DFT results

According to DFT (r2SCAN), Te in Ru at 400 K has a free energy of segregation to grain boundaries of -0.981 eV, a segregation energy at the deepest site of -1.306 eV and a volume added per dissolved atom of 6.179 Å³.